| formula | theory | remark | result |
|---|---|---|---|
| BaGe/α-Ga₂O₃(0001) stack | r²SCAN | - | specific interface energy γ_i -1.92 J m⁻² |
| Mg₂Y₂O₅–GaN interface | dielectric-dependent PBE0 | a learned potential made the glass | calculated insulator band gap 5.671 eV |